First-principles data

Calculations on the RuCp2 + clean IrO$_2$(110) adsorption system (not dissociated, surface concentration 0.83E14 cm-2) with r2SCAN+rVV10 (remark: partly dissociated, with a bond stretched by over 18%; distant slab atoms move, so it may depend on the cell's size; the thin slab distorts) yield a largest Δd(C-H) on adsorption of 0.023 Å.